## BaTi4Cu2 in P42/mnm
r2SCAN results
calculated density: 5.34 g/cc
decomposition energy (negative if stable): 288 meV/atom
crystal binding energy relative to isolated atoms: 3.89 eV atom⁻¹
total density of states (TDOS) at EF: 0.42 per eV per atom

## WO2 in Pbcn, No. 60
r²SCAN+U results
calculated density: 10.26 g/cc
measured: WO2 (P21/c): density = 11.05 g/cm³

## Cu3In2Sb4 in P-42m
r²SCAN+rVV10 results
calculated density: 6.38 g/cc
decomposition energy (negative if stable): 227 meV/atom
crystal binding energy relative to isolated atoms: 3.07 eV atom⁻¹
total density of states (TDOS) at EF: 0.40 per eV per atom

## Sr4CaSi2 in C2/c
r2SCAN results
calculated density: 2.92 g/cc
decomposition energy (negative if stable): 64 meV/atom
crystal binding energy relative to isolated atoms: 3.03 eV atom⁻¹
total density of states (TDOS) at EF: 0.16 per eV per atom

## YRhGaSb3 in P4mm, No. 99
r²SCAN+rVV10 results
calculated density: 7.30 g/cc
decomposition energy (negative if stable): 120 meV/atom
crystal binding energy relative to isolated atoms: 4.25 eV atom⁻¹
total density of states (TDOS) at EF: 0.36 per eV per atom

## FeSc2Al2O6N in P6_3mc, No. 186
r²SCAN+U results
calculated density: 4.03 g/cc
decomposition energy (negative if stable): 68 meV/atom

## Mn2IrO6 in Pnnm, No. 58
r²SCAN+U results
calculated density: 7.37 g/cc
decomposition energy (negative if stable): 15 meV/atom
total density of states (TDOS) at EF: 0.28 per eV per atom

## BaSrAu2As2 in Pnnm
r²SCAN+rVV10 results
calculated density: 8.27 g/cc
decomposition energy (negative if stable): 11 meV/atom
crystal binding energy relative to isolated atoms: 4.04 eV atom⁻¹
total density of states (TDOS) at EF: 0.03 per eV per atom